Simulation summary

Formula; System; Method; Remark; Initial-state chemical shift of the Ga 1s binding energy from its mean in the defect-free film [eV]; Ga 1s binding energy shift in the initial-state approximation, relative to the same atom without the defect [eV]
amorphous In-Ga oxide (In:Ga = 3:1); "Ga atom (bonded to 5 O; 3.66 Å from the defect) at an O vacancy (charge +2; the missing O was bonded to 3 In; nearest metals In at 2.3 Å, In at 2.4 Å, In at 2.5 Å, In at 2.8 Å and Ga at 3.7 Å)"; DFT-r2SCAN; "not checked against measurements; a learned potential made the glass; without the cell's charged background, about 0.2 eV higher per unit of positive charge; with the core hole its sign may differ"; -0.01; 0.08
Ga2O3 in the amorphous phase; "Ga atom (bonded to 5 O; 3.54 Å from the defect) at interstitial H (charge +1; as a hydroxyl; nearest metals Ga at 2.2 Å, Ga at 2.3 Å, Ga at 2.6 Å, Ga at 2.9 Å and Ga at 2.9 Å)"; DFT-r2SCAN; "not checked against measurements; a learned potential made the glass; includes a lasting rearrangement of the glass; without the cell's charged background, about 0.2 eV higher per unit of positive charge; with the core hole its sign may differ"; 0.02; -0.04
In-Ga-Zn oxide (amorphous, 2:2:1 metal atomic ratio); "Ga atom (neighbours O at 1.88, 1.91, 1.97 and 2.00 Å; H at 1.75 Å; nearest metal Zn at 2.71 Å; 1.75 Å from the defect) at interstitial H (charge -1; as H on metal; nearest metals Ga at 1.8 Å, Zn at 1.9 Å, In at 2.0 Å, Ga at 3.3 Å and Zn at 3.7 Å)"; DFT-r2SCAN; "not checked against measurements; a learned potential made the glass; usually not the lowest form at this charge; without the cell's charged background, about 0.2 eV higher per unit of positive charge; with the core hole its sign may differ"; 0.45; 0.22
low-density a-InGaZnO4 (ρ = 5.53 g/cm³); "Ga atom (bonded to 4 O; 2.92 Å from the defect) at an O vacancy (charge 0; the missing O was bonded to 2 In and 1 Ga; nearest metals Ga at 1.8 Å, In at 1.8 Å, In at 2.7 Å, Ga at 2.9 Å and Zn at 3.3 Å)"; DFT-r2SCAN; "not checked against measurements; a learned potential made the glass; with the core hole its sign may differ"; -0.01; 0.13
a-Ga-Zn-O (cation ratio Ga:Zn = 5:1); "Ga atom (neighbours O at 1.83, 1.85, 1.88 and 2.03 Å; nearest metal Ga at 3.01 Å; 2.77 Å from the defect) at an O vacancy (charge +2; the missing O was bonded to 3 Ga and 1 Zn; nearest metals Ga at 2.1 Å, Ga at 2.3 Å, Ga at 2.8 Å, Zn at 2.9 Å and Ga at 3.1 Å)"; DFT-r2SCAN; "not checked against measurements; a learned potential made the glass; includes a lasting rearrangement of the glass; without the cell's charged background, about 0.2 eV higher per unit of positive charge; with the core hole its sign may differ"; 0.94; 0.76
In-Ga-Zn oxide (amorphous, 1:3:2 metal atomic ratio); "Ga atom (bonded to 4 O; 3.88 Å from the defect) at interstitial H (charge +1; as a hydroxyl; nearest metals Ga at 2.5 Å, Zn at 2.7 Å, In at 2.8 Å, Ga at 3.4 Å and Ga at 3.4 Å)"; DFT-r2SCAN; "not checked against measurements; a learned potential made the glass; without the cell's charged background, about 0.2 eV higher per unit of positive charge; with the core hole its sign may differ"; -0.03; -0.04
In-Ga-Zn oxide (amorphous, 1:3:6 metal atomic ratio); "Ga atom (bonded to 4 O; 3.47 Å from the defect) at interstitial H (charge -1; as H on metal; nearest metals Zn at 1.7 Å, In at 1.8 Å, In at 2.7 Å, Zn at 3.3 Å and In at 3.4 Å)"; DFT-r2SCAN; "not checked against measurements; a learned potential made the glass; usually not the lowest form at this charge; without the cell's charged background, about 0.2 eV higher per unit of positive charge; with the core hole its sign may differ"; 0.00; -0.43
a-In-Ga-O (cation ratio In:Ga = 2:1); "Ga atom (bonded to 5 O; 3.92 Å from the defect) at interstitial H (charge +1; as a hydroxyl; nearest metals In at 2.5 Å, In at 2.6 Å, Ga at 2.6 Å, In at 2.6 Å and In at 2.7 Å)"; DFT-r2SCAN; "not checked against measurements; a learned potential made the glass; without the cell's charged background, about 0.2 eV higher per unit of positive charge; with the core hole its sign may differ"; -0.30; 0.04
In-Ga-Zn oxide (amorphous, 1:2:1 metal atomic ratio); "Ga atom (bonded to 4 O; to 5 O without the defect; 3.60 Å from the defect) at interstitial H (charge -1; as a hydroxyl; nearest metals Zn at 2.5 Å, Zn at 2.5 Å, Zn at 2.5 Å, Ga at 3.2 Å and Ga at 3.2 Å)"; DFT-r2SCAN; "not checked against measurements; a learned potential made the glass; metals trap two of the electrons, and in HSE06 such forms are almost never as stable as charge +1; includes a lasting rearrangement of the glass; without the cell's charged background, about 0.2 eV higher per unit of positive charge; with the core hole its sign may differ"; 0.60; 0.13
a-In-Ga-O (cation ratio In:Ga = 1:1); "Ga atom (bonded to 4 O; 3.22 Å from the defect) at an O vacancy (charge 0; the missing O was bonded to 3 In; nearest metals In at 1.8 Å, In at 2.0 Å, In at 2.0 Å, Ga at 3.2 Å and In at 3.6 Å)"; DFT-r2SCAN; "not checked against measurements; a learned potential made the glass; with the core hole its sign may differ"; 0.31; 0.06
In-Ga-Zn oxide (amorphous, 10:1:1 metal atomic ratio); "Ga atom (bonded to 4 O; 3.44 Å from the defect) at interstitial H (charge -1; as H on metal; nearest metals In at 1.9 Å, In at 2.3 Å, In at 2.9 Å, Ga at 3.1 Å and Ga at 3.4 Å)"; DFT-r2SCAN; "not checked against measurements; a learned potential made the glass; usually not the lowest form at this charge; without the cell's charged background, about 0.2 eV higher per unit of positive charge; with the core hole its sign may differ"; 0.35; 0.04
In-Ga-Zn oxide (amorphous, 3:1:2 metal atomic ratio); "Ga atom (bonded to 4 O; 2.43 Å from the defect) at interstitial H (charge +1; as a hydroxyl; nearest metals Ga at 2.4 Å, In at 2.6 Å, In at 2.6 Å, Zn at 2.7 Å and In at 2.8 Å)"; DFT-r2SCAN; "not checked against measurements; a learned potential made the glass; without the cell's charged background, about 0.2 eV higher per unit of positive charge; with the core hole its sign may differ"; 0.38; 0.28
amorphous In-Ga-Zn oxide (In:Ga:Zn = 1:4:1); "Ga atom (bonded to 6 O; 3.44 Å from the defect) at interstitial H (charge +1; as a hydroxyl; nearest metals In at 2.4 Å, Ga at 2.5 Å, Ga at 2.6 Å, Ga at 2.8 Å and Ga at 3.0 Å)"; DFT-r2SCAN; "not checked against measurements; a learned potential made the glass; without the cell's charged background, about 0.2 eV higher per unit of positive charge; with the core hole its sign may differ"; -0.46; 0.12
In-Ga-Zn oxide (amorphous, 1:1:2 metal atomic ratio); "Ga atom (bonded to 4 O; 3.50 Å from the defect) at interstitial H (charge -1; as H on metal; nearest metals Zn at 1.6 Å, Zn at 1.9 Å, Zn at 2.6 Å, Ga at 2.8 Å and Zn at 3.2 Å)"; DFT-r2SCAN; "not checked against measurements; a learned potential made the glass; usually not the lowest form at this charge; without the cell's charged background, about 0.2 eV higher per unit of positive charge; with the core hole its sign may differ"; 0.74; -0.06
amorphous In-Ga-Zn oxide (In:Ga:Zn = 5:1:3); "Ga atom (bonded to 5 O; 3.51 Å from the defect) at an O vacancy holding one H (charge -1; as H on metal; the missing O was bonded to 1 Ga and 2 Zn; nearest metals In at 1.6 Å, In at 1.8 Å, Zn at 1.9 Å, Zn at 3.5 Å and In at 3.6 Å)"; DFT-r2SCAN; "not checked against measurements; a learned potential made the glass; it may ionize in a larger cell; metals trap two of the electrons, and in HSE06 such forms are almost never as stable as charge +1; without the cell's charged background, about 0.2 eV higher per unit of positive charge; with the core hole its sign may differ"; 0.11; -0.10
In-Ga-Zn oxide (amorphous, 3:2:1 metal atomic ratio); "Ga atom (bonded to 5 O; to 6 O without the defect; 2.06 Å from the defect) at an O vacancy (charge 0; the missing O was bonded to 3 In and 1 Ga; nearest metals In at 1.4 Å, Ga at 2.1 Å, In at 2.3 Å, In at 2.6 Å and Zn at 3.3 Å)"; DFT-r2SCAN; "not checked against measurements; a learned potential made the glass; it may ionize in a larger cell; with the core hole its sign may differ"; 0.12; 0.39